Crystal & Space group & System & Method & Volume [Å³/atom] \\
\hline
AgLa$_2$ & #123 & - & DFT-PBEsol & 28.9 \\
PdRhTi$_4$ & #123 & (001) in-plane biaxial strain of -3% & OFR2 & 15.2 \\